Calculated properties

Task: estimate the DFT (r2SCAN) result for CdAsP (C2) (at 1 GPa).
Answer: mean atomic volume 21 Å3/atom

Q: What does SevenNet-0 (machine-learned potential) give for ZrNiCuSi2 (I-4m2)?
A: The bulk elastic modulus is 146 GPa.

Q: What does vdW-DF give for Zn2SnSiO6 (R3) (on the lattice of Zn2SnGeO6)?
A: The calculated minimum vertical band gap is 0.946 eV.

Q: What does DFT (r2SCAN) give for NaPuCO5 (P63/mmc)?
A: The C44 is 12.05 GPa, the maximum site-projected spin moment is 2.415 μB, the Poisson's ratio (Voigt–Reuss–Hill average) is 0.275, the aggregate compressional wave velocity VP is 3.778 km/s, the transverse elastic wave velocity in the polycrystal is 2.106 km/s and the elastic Debye temperature θD is 298.9 K.

Task: estimate the MACE-MPA-0 (machine-learned potential) result for Sn8S4SeTe3 (C2/m) (+2% uniaxial strain along [001]).
Answer: mean atomic volume 28 Å3/atom

Q: What does DFT (r2SCAN) give for MnCo2Sn (Fm-3m)?
A: The calculated energy band gap is 0.0 eV.

Task: estimate the DFT (LDA) result for HfTi2SnS8 (P3m1) (remark: doubtful: it includes the strain energy of another functional's geometry).
Answer: E_f -1.2 eV atom⁻¹

Task: estimate the MACE-MPA-0 (machine-learned potential) result for Ta2Mn3Al (P4/mmm) (-3.6% biaxial strain in the (110) plane).
Answer: mean atomic volume 13 Å3/atom